Simulation summary

According to PBEsol (partly with r2SCAN force constants) + T-matrix and Boltzmann transport, Fe on Si's site in 4H-SiC (space group P63mc) (4H polytype, hexagonal (h) Si site, neutral, averaged over directions) (remark: the same calculation in r2SCAN missed its lab check; from a small supercell, whose images affect the defect strongly) has a lattice thermal conductivity κ_L (300 K, 1e17 defects/cm³) of 425 W/(m·K), a lattice thermal conductivity at room temperature for a defect concentration of 1 × 10¹⁸ cm⁻³ of 419 W/(m·K), a κ_ph (T = 300 K, n_def = 1 × 10¹⁹ cm⁻³) of 373 W/(m·K), a κ_latt(300 K) at a defect concentration of 1×10²⁰ cm⁻³ of 237 W/(m·K) and a lattice thermal conductivity at room temperature for a defect concentration of 1 × 10²¹ cm⁻³ of 110 W/(m·K).